First-principles data

ωB97M-V//ωB97X-D3(BJ) predicts that the gas-phase ion-pair formation e⁻ + Al(NMe3) → Al⁻ + NMe3⁺ + e⁻ (remark: not checked against measurements) has a thermochemical onset at 0 K of 7.97 eV.

ωB97M-V//ωB97X-D3(BJ) predicts that the gas-phase dissociative electron attachment e⁻ + Ru(allyl)2 → Ru(allyl) + allyl⁻ (remark: not checked against measurements; a ground state's spin is unsure) has a thermochemical onset at 0 K of 2.57 eV.

PBE0-D3(BJ)//ωB97X-D3(BJ) predicts that the gas-phase electron-impact dissociative ionization e + TiF4(NH3) → TiF4⁺ + NH3 + 2e (remark: not checked against measurements) has a thermochemical onset at 0 K of 15.04 eV.

PBE0-D3(BJ)//ωB97X-D3(BJ) predicts that the gas-phase ion-pair formation e⁻ + n-C3F7 → C2F4⁺ + CF3⁻ + e⁻ (parent molecule: heptafluoropropyl radical) (remark: not checked against measurements) has a thermochemical onset at 0 K of 9.91 eV.

CCSD(T)//ωB97X-D3(BJ) gives gas-phase dissociative attachment (e + CO(OH)2 → O + C(OH)2⁻, anion made up of weakly associated fragments) (parent molecule: carbonic acid) (remark: not checked against measurements) a thermochemical onset at 0 K of 5.14 eV.

CCSD(T)//ωB97X-D3(BJ) gives dissociative electron capture by gaseous ZnCl2(AsH3) to give ZnCl(AsH3) + Cl⁻ (remark: not checked against measurements) a thermochemical onset at 0 K of 1.04 eV.

r²SCAN-D4//ωB97X-D3(BJ) predicts that the gas-phase dissociative ionization e⁻ + TiCl(OMe)2 → TiCl(OMe) + OCH3⁺ (rearranged) + 2 e⁻ (remark: not checked against measurements) has a thermochemical onset at 0 K of 12.00 eV.

ωB97M-V//ωB97X-D3(BJ) predicts that the gas-phase dissociative ionization e⁻ + MoCl2(PMe3)2 → MoCl2(PMe3)⁺ + PMe3 + 2 e⁻ (remark: not checked against measurements; a ground state's spin is unsure) has a thermochemical onset at 0 K of 8.39 eV.